Calculated properties

lead sesquioxide(001) slab in P2₁/c, slab thickness = 7.2 Å; r²SCAN; surface energy: 0.8 J/m2
AgMnO2 in C2/m, (100) surface, 10.7 Å film; HSE06 (remark: not the ground state); surface energy: 0.3 J/m2
V₃Si₂(100) slab in P4/mbm, slab thickness = 9.5 Å; r²SCAN; surface energy: 2.8 J/m2
ZrHf₂Sc₂(101̄1) slab in R3̄m, slab thickness = 8.2 Å; optB88-vdW (remark: doubtful: it includes the strain energy of another functional's geometry); surface energy: 1.6 J/m2
AlGeO₃(112̄0) slab in P3̄1m, slab thickness = 4.8 Å; PET-OMat-S+D3(BJ) (machine-learned potential); surface energy: 1.6 J/m2
AlRu₃Nb₂(110) slab in P4/mmm, slab thickness = 4.4 Å; r²SCAN; surface energy: 2.2 J/m2
Pd₃Pt(112̄0) slab in P6̄m2, slab thickness = 4.1 Å; optB88-vdW (remark: doubtful: it includes the strain energy of another functional's geometry); surface energy: 2.0 J/m2
CuPd₂Hf(110) slab in P4/mmm, slab thickness = 9.4 Å; PET-OMat-S (machine-learned potential); surface energy: 1.4 J/m2